Calculated properties

| Compound | Space group | Case | Theory | Result |
|---|---|---|---|---|
| Pt2NiCuAl6 | P3m1 | Zn substituting for Al (next to 3 Cu and 3 Pt), 1 in 24 | HSE06 hybrid DFT | energy of substitution 0.54 eV |
| SrAg2GeS4 | I222 | (001) surface, 3.8 Å film | DFT (PBEsol) | electron affinity χ 3.74 eV |
| SrMg2Rh2 | P4/mbm | neutral Sr vacancy, 30-atom cell | rev-vdW-DF2 | D(E) averaged from about 0.4 eV below to about 0.4 eV above E_F 0.743 states/eV per atom |
| ordered Zr0.125Ti0.875N | Cmmm | neutral V_Ti defect (site 2 of 4), pure-element reservoirs, 32-atom supercell | PET-OMAD-S (machine-learned potential) | formation energy 4.07 eV |